{"formula": "amorphous InGaZnO4 (cooled at 270 K/ps)", "case": "O atom (neighbours Ga at 1.84 Å (which has 4 O), Ga at 2.00 Å (4 O), In at 2.21 Å (5 O); 2.5 Å from the defect) at an O vacancy (charge +1; the missing O was bonded to 1 In and 2 Ga; nearest metals Ga at 1.5 Å, Ga at 1.7 Å, In at 2.4 Å, In at 3.4 Å and In at 3.7 Å)", "xc": "r²SCAN", "remark": "not checked against measurements; a learned potential made the glass; this form is never the stable one in HSE06", "¹⁷O Fermi contact term [MHz]": -132, "smallest-magnitude ¹⁷O A-tensor principal component [MHz]": -116, "oxygen-17 principal hyperfine parameter A of intermediate magnitude [MHz]": -117, "principal ¹⁷O HFCC (largest in magnitude) [MHz]": -164}
{"formula": "OH/NH-terminated β-Si₃N₄(0001) (6.0 and 6.0 nm⁻², respectively)", "case": "recoil ejection of N from the surface, kick along the outward normal to the N atom, which has 3 N-Si bonds to the surface and lies 1.18 Å below the highest atom, 1.50 nm² cell at 0 K", "xc": "r2SCAN molecular dynamics", "remark": "not checked against measurements", "estimated residual outward kinetic energy of N after escape, for a recoil energy of 14.17 eV [eV]": 0.19, "estimated residual outward kinetic energy of N after escape, for a recoil energy of 16.63 eV [eV]": 3.40}
{"formula": "SiH2I adsorbed on Ni/Si-terminated NiSi(111) precovered with 2.6 Si per nm²", "case": "1.16 nm² cell", "xc": "rev-vdW-DF2", "shortest adsorbate-surface Si-Si bond length [angstrom]": 2.35, "intramolecular Si–H bond length of the adsorbed species [angstrom]": 1.49, "intramolecular Si–I bond length of the adsorbed species [angstrom]": 2.48}
{"formula": "HfZrO₄", "sg": "#7", "case": "interstitial silver diffusion, an ordered alloy, path: the lowest for long-range travel along one line, charge +1", "xc": "r²SCAN", "remark": "a rival form or path lies close; not checked against measurements", "migration energy E_m at ΔV/V_0 = -1.5% (hydrostatic) [eV]": 1.330, "migration energy E_m at ΔV/V_0 = +1.5% (hydrostatic) [eV]": 1.193, "hopping barrier for (001) biaxial strain of +2% [eV]": 1.028, "migration barrier E_m, uniaxially stressed along [100] to -1% strain [eV]": 1.350, "migration barrier E_m, uniaxially stressed along [100] to +1% strain [eV]": 1.173}
{"formula": "adsorbed F atom on O-precovered Mo(110), O precoverage 8.0 × 10¹⁴ cm⁻²", "case": "1.12 nm² cell", "xc": "optB88-vdW//rev-vdW-DF2", "remark": "the same calculation in rev-vdW-DF2 missed its lab check on clean surfaces", "adsorbate binding energy (negative = attractive) [eV]": -5.02, "E_ads − E_ads(clean surface), positive if weaker [eV]": 0.16}
{"formula": "clean m-HfO₂(1̄11)", "case": "etch step *Hf + *OH + HBr(g) → *Hf-Br + H2O(g) (HBr turning OH into H2O; once the site has reacted with 1 HBr), 1.31 nm² cell", "xc": "RPBE//r2SCAN+rVV10", "remark": "not checked against measurements; other bonds change too", "largest cumulative energy rise from any state to a later one on the reaction and desorption pathway [eV]": 0.20}
{"formula": "otherwise H-covered Si(001)-2×1", "case": "reaction Ge2H6(g) → GeH3* + GeH3* (dissociative adsorption; GeH3 goes to the Si atom and GeH3 to the P atom) at the two atoms of one dimer (bare Si and bare P), 2.36 nm² cell", "xc": "transition-state theory on HSE06-D3(BJ)//r2SCAN+rVV10", "remark": "r2SCAN+rVV10 missed its lab check on barriers", "log10 of the rate constant in s⁻¹ from the adsorbed state at 800 °C": 9.5, "log10 of the rate constant in s⁻¹ from the adsorbed state at 1000 °C": 10.0}
{"formula": "NF3 adsorbed on hydroxylated hexagonal La2O3(0001), with 10.0 OH per nm²", "case": "coverage 0.83 per nm², reacted: split into NF2 (unbound) and F (on La), 1 F-N bond opened", "xc": "rev-vdW-DF2//r2SCAN+rVV10", "remark": "not checked against measurements; one of several forms of this termination; the surface is metastable, as it has a lower form; other products may be lower", "ΔE_ads, reactive, from the gas phase (exothermic < 0) [eV]": -0.46}
{"formula": "gas-phase reaction SnCl3(NEt2) → SnHCl3 + EtN=CHMe", "xc": "ωB97M-V//PBE0-D3(BJ)", "remark": "not checked against measurements", "molar enthalpy of reaction, Δ_rH_m, at 298 K [kJ mol⁻¹]": 83.6, "Gibbs energy change on reaction at 298 K and 1 bar [kJ mol⁻¹]": 30, "Gibbs energy change on reaction at 500 K and 1 bar [kJ mol⁻¹]": -9, "Gibbs energy change on reaction at 700 K and 1 bar [kJ mol⁻¹]": -48}
{"formula": "gas-phase reaction PtOBr⁻ → PtO + Br⁻", "xc": "ωB97M-V//ωB97X-D3(BJ)", "remark": "not checked against measurements", "0 K dissociation energy [eV]": 3.10}
{"formula": "bare rutile-phase TiO₂ (110) substrate", "case": "surface O atom (bonded to 3 Ti, and to Mo of the adsorbate; 1.3 Å below the adsorbate-free surface's top heavy atom) beside the adsorbed product of the step MoO2Cl2 → MoO2Cl* + Cl*, coverage 0.87 per nm²", "xc": "PBEsol ΔSCF on r2SCAN+rVV10 geometries", "remark": "its lab check passed, but had no case like this; the product may have lower forms", "O 1s BE (vs. E_vac of the adsorbate-free surface, one-point calibration to experiment) [eV]": 536.12, "O 1s binding energy shift relative to the substrate peak [eV]": 0.00}
{"formula": "amorphous SiO₂ with 4.1 OH/nm²", "case": "reaction [C5H9O2]* + Ru(EtCp)2 → EtCp* + [C5H9O2]Ru(EtCp) (Ru(EtCp)2 = bis(ethylcyclopentadienyl)ruthenium) at a full inhibitor layer of pivalic acid (bound by tBuCOOH + OH* → C5H9O2* + H2O; 2.8 per nm²), 1.45 nm² cell", "xc": "ωB97M-V//r2SCAN+rVV10", "remark": "not checked against measurements; from a constrained structure, not a true saddle; one patch of a glass that a learned potential made; the slab has a lower form", "energy of the transition state with respect to the separated reactants [eV]": 3.98, "activation energy from the adsorbed state [eV]": 4.79}